{"formula": "orthorhombic Co2Si", "case": "double counting: fixed, kelvin: 600", "xc": "r2SCAN+DMFT at 600 K with a fixed double counting", "magnetic ions' share of the states at the poorer edge of the gap by DMFT, taken as 0 if there is no gap or a wide band sets it [%]": 0.00}
{"formula": "beta-BMn", "case": "double counting: fixed, kelvin: 600", "xc": "r2SCAN+DMFT at 600 K with a fixed double counting", "magnetic ions' share of the states at the poorer edge of the gap by DMFT, taken as 0 if there is no gap or a wide band sets it [%]": 0.00}